First-principles data

Calculations on a sheet of BSe (space group No. 164) (2 layers) with LDA+SOC yield a conduction-band effective mass of 0.34 m_0. With HISS+SOC, we obtain for SrIn₂SnO₆ (space group No. 148) a conduction-band effective mass of 0.36 m_0. Calculations on GaInSe₃ (space group No. 36) with TM yield a conduction-band effective mass of 0.15 m_0. Calculations on Hf2SSe3 (space group Pmn21) with GLLB-SC yield a conduction-band effective mass of 0.57 m_0. With DFT-PBEsol, we obtain for ZrTi₃Ni₄In₂Sb₂ (space group No. 5) (remark: doubtful) a conduction-band effective mass of 0.63 m_0. With DFT (r2SCAN), we obtain for ScCuOS (space group No. 166) a conduction-band effective mass of 1.33 m_0. With DFT-PBEsol, we obtain for Sn₄Hg₂Se₂STe₃ (space group No. 6) a conduction-band effective mass of 0.16 m_0. Calculations on HgSbTeI (space group Cm) with revTPSS (remark: doubtful) yield a conduction-band effective mass of 0.26 m_0. With hybrid DFT (HSE06), we obtain for MgZnS₂ (space group No. 8) a conduction-band effective mass of 0.23 m_0. Calculations on Li₂RaGeTe₄ (space group No. 121) with DFT (r2SCAN) yield a conduction-band effective mass of 0.34 m_0. Calculations on FrAgSnCl₂F₄ (space group No. 5) with DFT-PBEsol yield a conduction-band effective mass of 0.62 m_0. With mBJ, we obtain for ZnP₂ (space group No. 33) a conduction-band effective mass of 0.53 m_0. With rVV10, we obtain for a sheet of gray As (space group R-3m) (1 layer) a conduction-band effective mass of 0.23 m_0. Calculations on Rb3Tl3Cl2Br4 (space group Cm) with DFT (LDA) (remark: doubtful) yield a conduction-band effective mass of 0.85 m_0. Calculations on NiVO₄ (space group No. 15) with BLYP (remark: doubtful: the gap is so narrow that the bands may be inverted) yield a conduction-band effective mass of 2.12 m_0. Calculations on Ga₂Al₃PAs₄ (space group No. 44) with DFT (r2SCAN) yield a conduction-band effective mass of 0.18 m_0.